Calculated properties

Ba2ZnNSb (space group P21/m) by hybrid DFT (HSE06) => crystallographic density Dx 5.492 g/cm^3, mean nearest-neighbor separation 2.394 Å, a-axis lattice constant 7.391 Å, b 4.370 Å, cell parameter along the c axis 9.415 Å, angle β between the conventional lattice vectors a and c 108.9 deg